[r2SCAN+rVV10] hydroxylated (101) face of α-cristobalite SiO2 with 4.9 OH nm⁻² present as single silanols, band of the antisymmetric deformation of CH3 bonded to N (4 modes per cell) at the reacting site after the step O-H* + SiMe2(NMe2)2 → O-SiMe2(NMe2)* + HNMe2, computational cell 1.6 nm² in area (remark: not checked against measurements; the product may have lower forms): per-cell infrared absorption intensity for light polarized normal to the surface = 9.8 km/mol
[PBEsol] otherwise H-covered Si(110), band of the Si-Cl stretch of Cl bonded to Si (mixed with the motion of the slab's own bonds; 2 modes per cell) at the reacting site after the step SiH2Cl2(g) → SiH2Cl* + Cl* (at two bonded surface atoms (bare Si and bare Si)), 1.3 nm² cell (remark: not checked against measurements; the product may have lower forms): per-cell infrared absorption intensity for light polarized normal to the surface = 35 km/mol
[rev-vdW-DF2] β-Si3N4(0001) with 6.0 Si-H and 6.0 NH per nm², band of the N-H stretch of NH bonded to two Si (9 modes per cell), computational cell 1.5 nm² in area (remark: not checked against measurements): per-cell infrared absorption intensity for light polarized normal to the surface = 41 km/mol
[PBEsol] hydroxylated α-Al2O3(0001), with 15.3 bridging OH per nm², band of the antisymmetric deformation of CH3 bonded to C (mixed with the antisymmetric deformation of CH3 bonded to O; 4 modes per cell) at the reacting site after the step O-H* + Hf(MeCp)2Me(OMe) → O-Hf(MeCp)2(OMe)* + CH4, 1.4 nm² cell (remark: not checked against measurements; the product may have lower forms): per-cell infrared absorption intensity for light polarized normal to the surface = 9.6 km/mol
[PBEsol] (-111) facet of monoclinic HfO2 hydroxylated to 2.3 terminal and 2.3 bridging OH sites per nm², band of the O-H stretch of hydrogen-bonded OH bonded to two Hf (the lower in wavenumber of 2 such; one mode per cell) at the reacting site before the step (O)2HfCl2* + H2O → (O)2HfCl(OH)* + HCl (earlier: HfCl4 binds at O-H and loses Cl as HCl, then the grafted group loses Cl as HCl to another O-H), computational cell 1.3 nm² in area (remark: not checked against measurements): per-cell infrared absorption intensity for light polarized normal to the surface = 33 km/mol
[PBEsol] Si0.5Ge0.5(100)-(2×1), with one Cl on each dimer atom, band of the Si-Cl stretch of Cl bonded to Si (mixed with the motion of the slab's own bonds; 4 modes per cell), 1.2 nm² cell (remark: not checked against measurements; one random arrangement of the alloy; rough, from few k-points): infrared intensity per cell, sum of the two in-plane polarizations = 73 km/mol
[rev-vdW-DF2] Ge(100)-(2×1), with one H on each dimer atom, band of the rock of CH3 bonded to N (the highest in wavenumber of 3 such; one mode per cell) at the reacting site after the step Ge-H* + SiMe3(NMe2) → Ge-NMe2* + SiHMe3, 1.3 nm² cell (remark: not checked against measurements; the product may have lower forms): per-cell infrared absorption intensity for light polarized normal to the surface = 0.8 km/mol
[PBEsol] GaN(10-10), with one F on each top Ga and one H on each top N, band of the N-H stretch of hydrogen-bonded NH bonded to three Ga (6 modes per cell), computational cell 1.0 nm² in area (remark: not checked against measurements; rough, from few k-points): infrared intensity per cell, sum of the two in-plane polarizations = 540 km/mol